Simulation summary

* GeSnS2Se2, 2D sheet: HSE06 hybrid DFT calculated E_gap 1.0 eV
* SrAgOF [P4/nmm], at 8 GPa: HSE06@PBE calculated E_gap 1.8 eV